Simulation summary

Compound & System & Method & Remark & Result \\
\hline
H/Si0.5Ge0.5(100)-(2×1) at a coverage of one H on each dimer atom & etch step (*Si)Ge(OH)3 + H2O(g) + H2O(g) → *SiH + Ge(OH)4(g) + H2O(g) (H2O breaking the last Ge-Si back bond, with a second H2O as the proton's relay; once the site has reacted with 2 H2O), initial d(Ge-O) = 1.78, 1.79, 1.80 Å and d(Ge-Si) = 2.39 Å at the reacting Ge, 2.39 Å bond broken, cell area 1.22 nm² & HSE06-D3(BJ)//r²SCAN+rVV10 & its k-points omit Γ, so the gap may be too wide; one random arrangement of the alloy & calculated gap between the highest occupied and lowest unoccupied levels of the thin slab before reaction, including surface states 2.18 eV; pre-reaction highest occupied energy level of the slab with respect to vacuum -5.21 eV; lowest unoccupied level of the slab relative to the vacuum level before reaction -3.03 eV \\
β-Si3N4(0001) with 6.0 NH2 and 6.0 NH per nm² & reaction N-H* + Al(OMe)3 → N-Al(OMe)2* + MeOH (first ligand exchange), 1.50 nm² cell & HSE06-D3(BJ)//r²SCAN+rVV10 & - & calculated gap between the highest occupied and lowest unoccupied levels of the unreacted thin slab (surface states included) 4.14 eV; vacuum-aligned highest occupied eigenvalue of the initial slab -4.86 eV; slab LUMO energy relative to vacuum before the reaction step -0.72 eV; calculated post-reaction bandgap of the thin slab with surface states included and any volatile product desorbed 4.20 eV; slab HOMO energy vs. vacuum after reaction (any gas-phase product removed) -5.09 eV; slab ε_LUMO referenced to the vacuum level (after the step, any evolved gas removed) -0.89 eV \\